Simulation summary

Calculations on the point defect Co_Si in sinoite (Si₂N₂O) (charge 0, spin 5/2, about C1 symmetry, nucleus: Co with 1 O at 1.78 Å and 3 N at 1.81 to 1.84 Å, part of the defect and with the most spin) with hybrid DFT (HSE06) (remark: transition-metal guests' couplings missed their lab check; the orbital term is left out, and may be large) yield a smallest-magnitude principal value of the ⁵⁹Co hyperfine tensor of -121 MHz, a ⁵⁹Co principal hyperfine coupling constant (second largest in magnitude) of -131 MHz, a ⁵⁹Co A-tensor principal component (largest in magnitude) of -144 MHz and a core-polarisation part of A_iso(⁵⁹Co) of -156 MHz.